monoclinic CdK4PbSnZn (Cm); HSE06; a: 8.538 Å; unit-cell edge length b: 11.03 Å; c-axis length: 6.450 Å; ρ_calc: 3.610 g/cm3; mean nearest-neighbour (NN) spacing: 3.215 Å; cell angle beta (conventional cell): 91.13 °
monoclinic Ba2BiOSbSr2 (Cm), superlattice with 2/2 periodicity; MACE-MPA-0 (machine-learned potential); atomic volume: 35.0 Å^3/atom
tetragonal Pt4V (I4/m); MS2; electronic density of states near the Fermi level (within about 0.4 eV): 1.114 states/eV per atom
tetragonal Al2InY (P4/mmm); HSE06; atomic volume: 20.9 Å^3/atom
triclinic CuLiS3Si (P1), superlattice with 2/2 periodicity; LDA; theoretical band gap Eg: 1.55 eV
Li4Ni (I4/mmm); BEEF-vdW (remark: doubtful: the average over energy may be far from the value at the Fermi level itself, and can even change the other way); electronic density of states near the Fermi level (within about 0.4 eV): 0.651 states/eV per atom
tetragonal Al2CdY3 (P4/mmm); r2SCAN+SOC; atomic volume: 24.3 Å^3/atom
W2Pd4CdAu (R-3m), 1 + 1 superlattice; OFR2 (remark: doubtful: it includes the strain energy of another functional's geometry); ΔHf: -0.02 eV atom⁻¹
Mg2Pd3Au3 (P21/m), 2 + 2 superlattice; PET-OMat-S (machine-learned potential); ΔHf: -0.47 eV atom⁻¹
tetragonal CoGe2MoNiPd (P4mm), superlattice with 1/1 periodicity; AM05 (remark: doubtful: it includes the strain energy of another functional's geometry); ΔHf: -0.26 eV atom⁻¹
monoclinic InLa2Ni4Pb (P2/m), superlattice with 2/2 periodicity; r2SCAN; ΔHf: -0.41 eV atom⁻¹
hexagonal Ir3Nb (P63/mmc); rSCAN; theoretical band gap Eg: 0.00 eV
tetragonal BaMgSr2 (P4mm); PBEsol; atomic volume: 45.9 Å^3/atom
silicon disulfide (SiS2), nanosheet, bilayer, 0° twist, S over deeper-lying S; HSE06+D3; valence band maximum below the vacuum level: 7.02 eV
Al2Te3 (I41md); WC; electron effective mass m*: 0.38 mₑ
monoclinic HInSe (Pm); HSE06+D3; theoretical band gap Eg: 2.25 eV